First-principles data

r2SCAN+rVV10 predicts that ZnO (wurtzite, [V_O] = 4.17% of O sites, uncompensated) (stress-free, Zn48O46 cell, single domain) (remark: not checked against measurements) has a stress-form piezoelectric constant (e33) of 1.27 C/m2, a stress-form piezoelectric constant (e31) of -0.58 C/m2, a stress-form piezoelectric constant (e15) of -0.45 C/m2 and an e31,f of -1.22 C/m2.

DFT-HSE06 predicts that wurtzite AlN alloyed with Y at 16.7% of the cation sites (stress-free, one quasi-random Al40Y8N48 cell, single domain) (remark: not checked against measurements) has a stress-form piezoelectric constant (e33) of 1.83 C/m2, a stress-form piezoelectric constant (e31) of -0.74 C/m2, a stress-form piezoelectric constant (e15) of -0.38 C/m2 and an e31,f of -1.51 C/m2.